Task: estimate the ωB97X-D3(BJ) result for the saddle point for the gas-phase InCl3 + HBr → InBrCl2 + HCl protonolysis reaction (reaction path with spin multiplicity 1).
Answer: length of the breaking In–Cl bond 2.46 Å, Mayer bond index of the breaking In···Cl bond 0.64, length of the breaking H–Br bond 1.64 Å, Mayer bond index of the breaking H···Br bond 0.55, interatomic distance R(In-Br) of the incipient bond 2.64 Å and MBO of the forming In–Br bond 0.56

Q: What does ωB97X-D3(BJ) give for the product complex of the gas-phase ligand exchange InHCl2 + AlH3 → InH2Cl + AlH2Cl (singlet)?
A: The length of the In–Cl bond that is cleaved in the reaction is 4.16 Å, the Mayer bond order (MBO) of the In–Cl bond cleaved during the reaction is 0.00, the length of the Al–H bond that is cleaved in the reaction is 3.98 Å, the Mayer bond order (MBO) of the Al–H bond cleaved during the reaction is 0.00, the In–H separation for the bond created by the reaction is 1.70 Å and the indium-hydrogen bond order from Mayer analysis for the bond that the reaction forms is 0.96.

Task: estimate the ωB97X-D3(BJ) result for an intermediate in the gas-phase exchange of ligands between WO2Cl2 and In(CH3)3 to give WO2(CH3)Cl and In(CH3)2Cl (S = 0, its only reacting bonds being the original W–Cl and the newly formed W–C).
Answer: In–Cl separation for the bond created by the reaction 3.72 Å and indium-chlorine bond order from Mayer analysis for the bond that the reaction forms 0.00